InGaBP3 [P3m1] | PET-OMat-S+D3(BJ) (machine-learned potential) | bulk modulus B0: 88 GPa